First-principles data

compound, case, method, remark, single-point removal energy of neutral N with no geometry optimization [eV]
clean Mo(100) + 7.6 N/nm², "recoil ejection of N from the surface, N bonded to 4 Mo atoms of the slab and 0.03 Å lower than the highest atom, initial velocity along the outward normal, 0.79 nm² supercell, T = 0 K", RPBE on r²SCAN geometries, the same calculation in r2SCAN missed its lab check on differences between elements' cohesive energies, 6.80